Calculated properties

Compound	Space group	System	Theory	Result
ZnPtSr	Pnma, #62	-	DFT-PBEsol	DOS within ~0.4 eV of EF 0.347 states/eV per atom; arithmetic mean of the Voigt and Reuss shear moduli 30.76 GPa; E_Hill 81.32 GPa; Poisson's ratio (Hill) 0.322; polycrystalline longitudinal sound velocity 3.585 km/s; speed of sound (shear waves, polycrystal) 1.837 km/s
chromium disulfide (CrS2)	R3m, #160	ultrathin sheet, 1 layer	rVV10	calculated electronic band gap 0.9 eV
MgCd4O5	I-4	(100) surface, 7.8 Å film	DFT-HSE06	E_vac − E_CBM 5.0 eV
Ga2Al3BAs6	Cm	neutral Ga interstitial, 72-atom cell, from the pure elements	DFT-r2SCAN	formation enthalpy 1.5 eV